Calculated properties

Calculations on the etch step (*Si)3Si• + CF4(g) → (*Si)3SiF + CF3(g) (the dangling bond taking F from CF4) on (111)-oriented silicon in which every top surface atom carries one H atom (1.15 nm² surface cell) with HSE06-D3(BJ)//r2SCAN+rVV10 (remark: its k-points omit Γ, so the gap may be too wide) yield a lowest unoccupied level of the slab (after the step, with any gaseous product gone, relative to vacuum) of -3.66 eV.